Computed values

Crystal  Symmetry  Case  Functional  Remark  Result  experiment
Rh3Al  #59  -  DFT (r2SCAN)  -  lattice parameter a 4.378 Å; lattice constant b 5.438 Å; lattice parameter c 4.611 Å; ρ 10.16 g/cm^3; average nearest-neighbor distance ⟨dNN⟩ 2.660 Å; mean separation ⟨d⟩ between aluminum and its 12 closest neighbors 2.686 Å  Rh3Al (phase not stated): density = 10.089 g/cm³ (X-ray)
ZrRu2Si2  #139  neutral Si vacancy (VSi), 25-atom simulation cell, with respect to the elemental phases  MACE-MPA-0 (machine-learned potential)  -  formation energy E_f 3.30 eV  -
LaSnO  P4/nmm  -  DFT (r2SCAN)  -  DOS near EF (about ±0.2 eV) 0.230 states/eV per atom  -
Hf2VS4Te2  -  P atom occupying a S lattice site (P_S) (next to 1 Hf and 2 V) in a sheet, site fraction 1/12  DFT (r2SCAN)  -  DOS near EF (about ±0.4 eV) 0.275 states/eV per atom; DOS spin polarization near EF 58.68 %; net spin magnetisation per cell 3.878 Bohr magnetons; max. atomic spin moment ms 1.585 Bohr magnetons  -
LaYAu4  -  slab model of the (101) surface, thickness of about 10 Å, with substitution of the outermost Au by Ag  hybrid DFT (HSE06)  -  calculated energy gap 0.00 eV  -
AuCoF6  #2  -  hybrid DFT (HSE06)  -  magnetization M 0.50 Bohr magnetons per atom  -
Cu8Ge  #139  -  mBEEF  -  DOS near EF (about ±0.2 eV) 0.275 states/eV per atom  -
Ti4Ni2P3  #38  -  rev-vdW-DF2  -  DOS near EF (about ±0.4 eV) 0.590 states/eV per atom  -
Sr4Zn  I4/m  (101) surface, 3.7 Å film  DFT (r2SCAN)  -  workfunction 2.61 eV  -
anorpiment (As2S3)  P-1  -  HSE06+D3(BJ)  -  calculated largest Eg near the Fermi energy 2.458 eV; calculated HOMO-LUMO gap 2.458 eV  As2S3 (monoclinic, P21/c): band gap = 2.5 eV
MnAu2Ga  #225  Cd atom occupying a Ga lattice site (CdGa), site fraction 1/8  BEEF-vdW  -  DOS near EF (about ±0.4 eV) 0.432 states/eV per atom; DOS spin polarization near EF -24.32 %; net spin magnetisation per cell 33.74 Bohr magnetons; max. atomic spin moment ms 4.032 Bohr magnetons  -
Nb2CSe2  #164  2D sheet, thickness of 2 layers  vdW-DF-C09  -  workfunction 5.31 eV  -
Si4C  #5  -  hybrid DFT (HSE06)  -  calculated largest Eg near the Fermi energy 1.051 eV; calculated HOMO-LUMO gap 1.051 eV  Si0.8C0.2 (alloy, amorphous): band gap = 2.0 eV (film, plasma-deposited from SiH4 and C2H4)
La2ScIr4Sb3  #21  Ag atom occupying an Ir lattice site (AgIr) (site 1 of 3), site fraction 1/12  DFT (r2SCAN)  -  lattice parameter a 6.177 Å; lattice constant b 6.220 Å; lattice parameter c 11.35 Å; doped-site bond distance d_avg, averaged over the 4 nearest neighbours 2.704 Å; relative change in volume per atom 1.258 %  -
HfTa6Mo2  #12  -  DFT (r2SCAN)  -  V/N 17.8 Å³/atom  -
ordered Hf1.5Zr0.5CN(010)  #12  t_film = 6.5 Å  hybrid DFT (HSE06)  -  calculated energy gap 0.00 eV  -
TaPd2  #71  In atom occupying a Ta lattice site (InTa), site fraction 1/9  r2SCAN+SOC  -  DOS near EF (about ±0.4 eV) 0.543 states/eV per atom  -
CdAg5Al10  Cm  far pair  SCAN+rVV10  doubtful: it includes the strain energy of another functional's geometry  pair interaction energy E_int (negative values indicate attraction) -0.200 eV  -
ScAgSnS4  #74  Se atom occupying a S lattice site (SeS) (next to 1 Ag, 1 Sc and 2 Sn), site fraction 1/16  PET-MAD-S 1.6 (machine-learned potential)  -  ΔE_sub 0.25 eV  -
gadolinium aluminate perovskite  #62  -  DFT (r2SCAN)  -  max. atomic spin moment ms 6.754 Bohr magnetons  ordered moment = 6.1 μB (for Gd, below 0.83 of the Néel temperature, neutron diffraction)
LiZnCl3  -  neutral Cl vacancy (2-fold site) in a sheet, 40-atom cell  DFT-PBEsol  -  net spin magnetisation per cell 1 Bohr magnetons; max. atomic spin moment ms 0.103 Bohr magnetons  -
IrPt4Pd3  I4/mmm  (100) surface, 7.8 Å film  DFT (r2SCAN)  -  workfunction 5.41 eV  -
HfSTe  #11  -  DFT (LDA)  -  calculated energy gap 0.00 eV  -
Nb2O2F3  #15  N atom occupying an O lattice site (NO), site fraction 1/8  r2SCAN+D3(BJ)  -  DOS near EF (about ±0.4 eV) 0.325 states/eV per atom  -